| Compound | Space group | Method | Result |
|---|---|---|---|
| Mn2GeS4 | Pnma | r2SCAN | mean on-site force constant Φ_ii of Mn 69 N/m; mean on-site force constant Φ_ii of Ge 256 N/m; mean on-site force constant Φ_ii of S 129 N/m |
| orthorhombic ZnCaSrAs₂ | Cmc2₁ | r²SCAN+rVV10 | mean on-site force constant Φ_ii of Sr 69 N/m; mean on-site force constant Φ_ii of Ca 94 N/m; mean on-site force constant Φ_ii of Zn 77 N/m; mean on-site force constant Φ_ii of As 106 N/m |
| monoclinic RhSr₈Si₂O₁₄ | C2 | r2SCAN | mean on-site force constant Φ_ii of Sr 122 N/m; mean on-site force constant Φ_ii of Rh 510 N/m; mean on-site force constant Φ_ii of Si 750 N/m; mean on-site force constant Φ_ii of O 207 N/m |
| triclinic RuP₃O₉ | P1̄ | r2SCAN | mean on-site force constant Φ_ii of Ru 485 N/m; mean on-site force constant Φ_ii of P 997 N/m; mean on-site force constant Φ_ii of O 394 N/m |